Simulation summary

1. cubic K₄S₄Sn (space group P4̄3m, no. 215): PET-MAD-S 1.6 (machine-learned potential) heat of formation -1.18 eV per atom
2. tetragonal Br₆Cs₂InLi (space group P4/mmm, no. 123): revPBE+D3(BJ) heat of formation -1.63 eV per atom
3. orthorhombic BSb₂Sc (space group Amm2, no. 38): PBE (remark: doubtful: it includes the strain energy of another functional's geometry) heat of formation 0.14 eV per atom
4. rhombohedral AgCl₃Li (space group R3c, no. 161): PET-MAD-S 1.6 (machine-learned potential) heat of formation -1.12 eV per atom
5. hexagonal S₄SbTa (space group P6̄m2, no. 187): LDA heat of formation -0.71 eV per atom
6. tetragonal HfN₅Nb₂Ta₂ (space group I4mm, no. 107): r2SCAN (remark: doubtful: it includes the strain energy of another functional's geometry) heat of formation -1.26 eV per atom
7. hexagonal C₂HfSi (space group P6₃mc, no. 186): PBEsol heat of formation -0.06 eV per atom
8. rhombohedral BiBrZn₂ (space group R3m, no. 160): PBEsol+D3(BJ) (remark: doubtful: it includes the strain energy of another functional's geometry) heat of formation -0.04 eV per atom
9. tetragonal AsFeTc₂ (space group I4̄, no. 82): PBE heat of formation -0.04 eV per atom
10. tetragonal NTaV (space group P4/nmm, no. 129): PBE heat of formation -0.86 eV per atom
11. trigonal C₄Ge₄NbSi₇ (space group P3m1, no. 156): PET-OMAD-S (machine-learned potential) heat of formation 0.19 eV per atom
12. MgZn3O4 (space group P4/mmm): PBEsol heat of formation -1.71 eV per atom
13. Lu5Sn3 (space group P63/mcm): r2SCAN heat of formation -0.76 eV per atom
14. rhombohedral CHf₃N₄Zr₂ (space group R3m, no. 160): PBEsol heat of formation -1.81 eV per atom
15. orthorhombic GePb₆Sn (space group Amm2, no. 38): MACE-MPA-0 (machine-learned potential) (remark: doubtful: it relaxed to a cell whose proportions differ from the given one's by over 8%) heat of formation 0.10 eV per atom
16. monoclinic CuO₂Zn (space group C2/m, no. 12): r2SCAN heat of formation -1.01 eV per atom